HSE06 on r²SCAN geometries predicts that an O atom (bonded to 3 In and 1 Ga at 1.86 to 2.39 Å) in amorphous In-Ga-O with In:Ga = 3:1 (defect-free, melt-quenched sample 7) (remark: such values missed their lab check; a learned potential made the glass) has a ¹⁷O C_Q of -4.13 MHz.
r²SCAN+rVV10 predicts that the band of the Si-O stretch of OH bonded to Si (mixed with the bend of OH bonded to Si; motion of the slab's own bonds; the lower in wavenumber of 2 such; 2 modes per cell) at the reacting site before the step O-H* + Ir(MeCp)(chd) → O-Ir(chd)* + MeCpH (chd = 1,3-cyclohexadiene) on SiO2(101) (α-cristobalite, 4.9 single silanols/nm²) (simulation cell of 1.6 nm²) (remark: such values missed their lab check in r2SCAN+rVV10) has a ν̃_harm of the band's lowest-wavenumber component of 894 cm⁻¹, a harmonic frequency ω of the band's highest-frequency mode of 912 cm⁻¹, a harmonic vibrational wavenumber for light polarised along the surface normal of 909 cm⁻¹ and a harmonic vibrational frequency (E ∥ surface) of 901 cm⁻¹.
DFT (r2SCAN) predicts that an interstitial Cr atom (Cr_i) in 4H-SiC [P63mc] (4H polytype, Q = +1 e, spin-polarized with 1 unpaired electron(s)) has an on-site force constant of Cr along the softest direction of 22.0 eV/Å², a Cr self-force constant in the principal direction of intermediate stiffness of 32.2 eV/Å² and an on-site force constant of Cr along the stiffest direction of 32.2 eV/Å².
RPBE on r²SCAN geometries predicts that Pt replacing Os at the I_2 fault, (0001) plane, in Os [P63/mmc] (remark: not checked against measurements; the reference site may not be converged) has a segregation energy at the site closest to the fault plane (negative = bound) of -0.451 eV.
rev-vdW-DF2 gives the band of the Mo-S stretch of S bonded to Mo and Zn (one mode per cell) at the reacting site after the step S-H* + MoO2Cl2 → S-MoO2Cl* + HCl on ZB ZnS(110) at a coverage of 1 H2S per top-layer Zn (2/3 as H2S*, 1/3 as SH* + H*) (simulation cell of 1.2 nm²) (remark: not checked against measurements; the product may have lower forms) an IR band intensity per simulation cell (electric field along the surface normal) of 23 km/mol.
r²SCAN+rVV10 predicts that the reaction Zr-O + NH3 → Zr-NH2 + H-O of one molecule with one Zr-O bond in ZrSiO4 in the amorphous state (a single typical 1.99 Å bond between the attacked Zr (bound to 6 O) and the leaving O (bound to 3 Zr, angles to the bond 107° and 119°)) (remark: not checked against measurements; a learned potential made the glass; other bonds change too; the search is unsure in glasses with a metal) has an energy of the pre-reaction complex relative to the gas-phase molecule and the bare glass of 0.14 eV.
harmonic transition-state theory on r²SCAN+rVV10//rev-vdW-DF2 gives the reaction Hf(NH)Br3* + H* → Hf(NH)Br2* + HBr* on Hf/N-terminated HfN(100) (remark: the same calculation in rev-vdW-DF2 missed its lab check on barriers; close to its periodic image, so may depend on the cell's size; freeing the products takes more than this barrier; the path's real top is probably higher; probably too high; only an estimate, as no saddle converged; a reactant or product has no intact minimum) a 200 °C forward rate constant per site at unit coverages, log10(k/s⁻¹) of -19.4, a 300 °C forward rate constant per site at unit coverages, log10(k/s⁻¹) of -13.4 and a 400 °C forward rate constant per site at unit coverages, log10(k/s⁻¹) of -9.2.
transition-state theory with Eckart tunneling on PBE0-D3(BJ)//ωB97X-D3(BJ) predicts that the gas-phase ligand-exchange reaction Ru(CH3)2Cl2 + Al(CH3)3 → Ru(CH3)3Cl + Al(CH3)2Cl (remark: not checked against measurements; in ωB97M-V at 300 °C it's limited by collisions, so only an upper bound; needs a change of spin, so may be far slower; overstated, as the saddle lies below the reactants) has a triplet-channel log₁₀[k_∞(100 °C)/(cm³ molecule⁻¹ s⁻¹)] of -9.5, a triplet-channel log₁₀[k_∞(200 °C)/(cm³ molecule⁻¹ s⁻¹)] of -9.5, a triplet-channel log₁₀[k_∞(300 °C)/(cm³ molecule⁻¹ s⁻¹)] of -9.5 and a triplet-channel log₁₀[k_∞(400 °C)/(cm³ molecule⁻¹ s⁻¹)] of -9.9.